DFT results

1. Sb2SeTe2, neutral Sb vacancy defect (Vac_Sb) in a sheet, 35 atoms/cell: HSEsol (remark: doubtful) electron affinity 5.30 eV
2. (11-20) HgMgSeTe surface in R3m, no. 160, 8.9 Å thick: WC electron affinity 4.04 eV